Simulation summary

ScGe2SbTe5 (P3m1, no. 156), -0.75% biaxial strain in the (0001) plane | rev-vdW-DF2 (remark: doubtful) | electron effective mass m* 0.46 m_e
Li2TaNbO6 (Pmm2) | LAK | electron effective mass m* 0.61 m_e